Computed values

* Ca2Sb (I4/mmm, No. 139), constrained to the La2Sb lattice: GGA-PBEsol computed band gap 0.00 eV
* GaLiSSe (P3m1, No. 156), constrained to the InGaSSe lattice: DFT-LDA computed band gap 0.00 eV
* Ag3PO4 (silver phosphate) (C2/c, No. 15), (010) biaxial strain, ε = +2%: DFT-LDA computed band gap 0.42 eV
* MoW2HfN4 (P-3m1, No. 164): r²SCAN computed band gap 0.00 eV
* Co3TaTi2 (P4/mmm, No. 123): GGA-PBE computed band gap 0.00 eV
* Ge4SSe2Te (Pm, No. 6), (001) biaxial strain, ε = +1%: HSE06@PBE computed band gap 1.17 eV
* AlGaPAs (Pmc21), +3.6% shear strain between [001] and [010]: HSE06@PBE computed band gap 1.76 eV
* ordered Hf0.5Zr0.5O2 (P-4m2, No. 115): GGA-PBE computed band gap 4.27 eV
* AlYB2N4 (P3m1, No. 156): HSE06@PBE computed band gap 1.38 eV
* ordered Sn0.125Si0.875 (Pm, No. 6): RPBE (remark: doubtful: so small a gap may close between the k-points) computed band gap 0.02 eV
* GeAl (Cmmm, No. 65): GGA-PBE computed band gap 0.00 eV
* PbGeSi2O8 (P3, No. 143): WC computed band gap 1.96 eV